| Compound | System | Functional | Remark | Result |
|---|---|---|---|---|
| amorphous InGaZnO4 of low density (5.24 g/cm³) | O atom (bonded to 1 Ga and 3 Zn at 1.83 to 2.15 Å), defect-free, quenched sample 4 | r²SCAN | such values missed their lab check; a learned potential made the glass | C_Q (e²qQ/h) of ¹⁷O 3.30 MHz; asymmetry η_Q of the quadrupole coupling tensor 0.77 |
| t-ZrO2 (100) slab in vacuum (P42/nmc, 4 cation layers) | indices based on a 3.6 × 3.6 × 5.2 Å unit cell, bare surfaces | r2SCAN+rVV10 | not checked against measurements; the film left that phase as it relaxed, and what it became depends on the search | excess stress per surface in the direction of the 5.20 Å cell edge (positive values tensile) -3.60 N/m; excess in-plane normal force per unit width per face perpendicular to the 5.20 Å cell edge (positive in tension) 6.60 N/m; magnitude of the shear component of the excess stress per face along the 5.20 Å axis 0.02 N/m |
| the reaction Ru(acac)2(CO)* → Ru(acac)(CO)* + acac* on Al-terminated RuAl(100) | acac: acetylacetonate | harmonic transition-state theory on optB88-vdW//rev-vdW-DF2 | the same calculation in rev-vdW-DF2 missed its lab check on barriers; no saddle was found on the path | log10 of the forward rate coefficient in s⁻¹ at 200 °C 8.4; log10 of the forward rate coefficient in s⁻¹ at 300 °C 9.2; log10 of the forward rate coefficient in s⁻¹ at 400 °C 9.7; log10 of the backward rate constant in site⁻¹ s⁻¹ at 300 °C and unit coverages 7.7 |
| amorphous oxide with a metal composition of In:Ga:Zn = 10:1:1 | O atom (bonded to 3 In; 3.43 Å from the defect) at an O vacancy (charge 0; the missing O was bonded to 4 In; nearest metals In at 2.0 Å, In at 2.0 Å, In at 2.5 Å, In at 3.0 Å and Zn at 3.4 Å) | r²SCAN | not checked against measurements; a learned potential made the glass; it may ionize in a larger cell; with the core hole its sign may differ | ΔE_B(O 1s, initial state) with respect to the pristine-film O average 0.17 eV; change in the atom's initial-state O 1s binding energy on introducing the defect 0.15 eV |